DFT results

Formula, Space group, Method, Remark, net magnetization [μ_B/atom]
Sr2CaF6, I4/mmm, r2SCAN, -, 0.00
GdRu15RhGe15, R3, r2SCAN, the magnetic order is undecided, 0.23